{"formula": "Pt3Cu", "case": "film, in (110) orientation,, slab thickness ca. 10 Å, Miller indices {100} in the underlying cubic lattice, Ti substitution at the outermost Pt positions", "xc": "r2SCAN meta-GGA", "work function [eV]": 4.05}
{"formula": "(0001) Au2Sn3 surface", "sg": "P63/mmc", "case": "19.7 Å thick film", "xc": "DFT (PBEsol)", "work function [eV]": 4.23}
{"formula": "Mg2YAg", "sg": "F-43m", "case": "neutral C interstitial (C_i), supercell size: 32 atoms, reference: pure elements", "xc": "r2SCAN+SOC", "remark": "doubtful: it includes the strain energy of another functional's geometry", "defect formation energy [eV]": 1.06}
{"formula": "hafnium disulfide", "sg": "I41/amd", "case": "As-for-S substitution (AsS), 1-in-16 replacement", "xc": "r2SCAN meta-GGA", "calculated highest occupied to lowest unoccupied eigenvalue gap [eV]": 0.000}
{"formula": "Mg3Zn5S5Se3", "sg": "P3m1", "case": "neutral Se vacancy (site 1 of 3), 64-atom cell", "xc": "DD-r2SCANH", "calculated largest E_g near the Fermi energy [eV]": 2.906, "calculated highest occupied to lowest unoccupied eigenvalue gap [eV]": 2.906}
{"formula": "Sc3As2S", "case": "film, in (10-10) orientation,, slab thickness ca. 10 Å, Miller indices {211} in the underlying cubic lattice, Er substitution at the outermost Sc positions", "xc": "DFT (PBEsol)", "N(E) within ~0.2 eV of E_F [states/eV per atom]": 1.276, "spin polarization near E_F [%]": -58.93, "largest local spin magnetic moment μ_spin [μB]": 2.361}
{"formula": "RhSn2", "sg": "I4/mcm", "case": "Nb-for-Rh substitution (NbRh), 1-in-8 replacement", "xc": "AM05", "N(E) within ~0.4 eV of E_F [states/eV per atom]": 0.411}
{"formula": "L12 Ni3Ge", "case": "Be-for-Ni substitution (BeNi), 1-in-24 replacement", "xc": "r2SCAN meta-GGA", "lattice parameter along the a axis [Å]": 3.528, "doped-site bond distance d_avg, averaged over the 12 nearest neighbours [Å]": 2.468, "ΔV_atom/V_atom [%]": -0.536}
{"formula": "Li3SbO4", "sg": "P2/c", "case": "S substituting for O (6-fold site), 12.5% S", "xc": "WC", "calculated largest E_g near the Fermi energy [eV]": 2.238, "calculated highest occupied to lowest unoccupied eigenvalue gap [eV]": 2.238}
{"formula": "VRu3", "case": "film, in (111) orientation,, thickness of about 9 Å, with substitution of the outermost Ru by Ir", "xc": "HSE06 hybrid DFT", "work function [eV]": 4.96}
{"formula": "Rb4Al3InGa2", "sg": "Imm2", "xc": "HSE06 hybrid DFT", "calculated E_g [eV]": 0.49}
{"formula": "Co7Cu", "sg": "Fm-3m", "case": "Au-for-Cu substitution (AuCu), 1-in-4 replacement", "xc": "PBEsol+DMFT", "largest long-lived d-shell local moment in the paramagnetic state [μB]": 0.852, "maximum instantaneous local moment of a d shell [μB]": 1.625}
{"formula": "Ru4IrRh3Co2", "sg": "C2", "xc": "DFT (PBEsol)", "mean bond length at the Rh site for 12-fold coordination [Å]": 2.660, "mean bond length at the Ir site for 12-fold coordination [Å]": 2.660}
{"formula": "HfZrO", "sg": "P2/m", "xc": "vdW-DF3-opt2", "N(E) within ~0.4 eV of E_F [states/eV per atom]": 0.323}
{"formula": "Zr3S2Te2Se2", "sg": "P1", "xc": "r2SCAN meta-GGA", "remark": "doubtful: it includes the strain energy of another functional's geometry", "energy relative to the composition-weighted average of Zr3S2Se4 and Zr3S2Te4 in their R3 forms [meV per atom]": 4.153}
{"formula": "Ca3Pd4Sn2", "sg": "C2/m", "xc": "HSE06 hybrid DFT", "remark": "doubtful", "N(E) within ~0.2 eV of E_F [states/eV per atom]": 0.344}